First-principles data

- Mn$_6$O$_7$F$_5$ (Cm): r2SCAN+U net magnetic moment μ 0.0 μB/atom
- Zn3Rh3O8 (R-3m): r2SCAN net magnetic moment μ 0.0 μB/atom